At the r2SCAN+D3(BJ)-ATM level, monoclinic C<sub>6</sub>H<sub>4</sub>BrNO (P2<sub>1</sub>/c) (remark: doubtful) shows an electron band mass of 5.77 m_0.

According to PBEsol, orthorhombic Sr<sub>4</sub>SiGeO<sub>8</sub> (Cmmm) has a calculated bandgap energy of 3.39 eV.